Calculated properties

* clean Ru(0001), full inhibitor layer of CF3COOH (bound by CF3COOH → C2O2F3* + ½ H2), 1.57 nm² slab cell, inhibitor loading 6.3 molecules/nm²: r2SCAN+rVV10 mean oxygen-ruthenium bond length to the surface 2.09 Å, mean fragment charge (Bader) for the largest adsorbed piece of a molecule -0.59 e, Δμ per cell vs. the uninhibited surface (positive for positive end outward) -0.93 e Å